[PBE0-D3(BJ)] the gas-phase reaction GeMe3(OtBu) → GeMe3 + OtBu (remark: not checked against measurements): ΔH_diss(298 K) of the bond = 371.3 kJ mol⁻¹, ΔS_rxn at 298 K and 1 bar = 186 J/(mol K)
[ωB97M(2)//PBE0-D3(BJ)] gas-phase reaction MoCl6 → MoCl5 + Cl: ΔH_diss(298 K) of the bond = 128.6 kJ mol⁻¹
[r2SCAN-D4//PBE0-D3(BJ)] gas-phase reaction Ir(acac)(CO)2 → Ir(CO)2 + acac, acac: acetylacetonato (remark: not checked against measurements; spin-orbit coupling is treated only roughly): ΔH_diss(298 K) of the bond = 447.3 kJ mol⁻¹
[CCSD(T)//PBE0-D3(BJ)] the gas-phase reaction YCp2(iBu) → YCp2 + iBu (remark: not checked against measurements; the program warned about an electronic state): ΔH_diss(298 K) of the bond = 292.0 kJ mol⁻¹
[CCSD(T)//PBE0-D3(BJ)] gas-phase reaction La(OEt)3 → La(OEt)2 + OEt (remark: not checked against measurements): ΔH_diss(298 K) of the bond = 446.8 kJ mol⁻¹
[ωB97M-V//PBE0-D3(BJ)] gas-phase reaction La(triaz)3 → La(triaz)2 + triaz, triaz: 1,3-diisopropyltriazenido (remark: not checked against measurements; the functionals disagree widely): ΔH_diss(298 K) of the bond = 464.2 kJ mol⁻¹, Gibbs energy change on reaction at 298 K and 1 bar = 398 kJ mol⁻¹, Gibbs energy change on reaction at 500 K and 1 bar = 350 kJ mol⁻¹, Gibbs energy change on reaction at 700 K and 1 bar = 302 kJ mol⁻¹
[ωB97M(2)//PBE0-D3(BJ)] gas-phase reaction GaHCl2 → GaCl2 + H (remark: not checked against measurements): ΔH_diss(298 K) of the bond = 327.1 kJ mol⁻¹
[r2SCAN-D4//PBE0-D3(BJ)] gas-phase reaction GaMe2(OCH2CF3) → GaMe2 + OCH2CF3 (remark: not checked against measurements): ΔH_diss(298 K) of the bond = 398.2 kJ mol⁻¹
[CCSD(T)//PBE0-D3(BJ)] gas-phase reaction LaCl2(NH2) → LaCl2 + NH2 (remark: not checked against measurements): ΔH_diss(298 K) of the bond = 410.7 kJ mol⁻¹
[ωB97M(2)//PBE0-D3(BJ)] gas-phase reaction TiCl3(NHiPr) → TiCl3 + NHiPr (remark: not checked against measurements): ΔH_diss(298 K) of the bond = 336.5 kJ mol⁻¹
[PBE0-D3(BJ)] gas-phase reaction InMe2Et → InMe2 + Et (remark: not checked against measurements): ΔH_diss(298 K) of the bond = 231.0 kJ mol⁻¹, ΔS_rxn at 298 K and 1 bar = 167 J/(mol K)
[ωB97M(2)//PBE0-D3(BJ)] gas-phase reaction Fe(CO)4(NMe3) → Fe(CO)4 + NMe3 (remark: this method missed its lab check; far from the other functionals; a ground state's spin is unsure): ΔH_diss(298 K) of the bond = 201.4 kJ mol⁻¹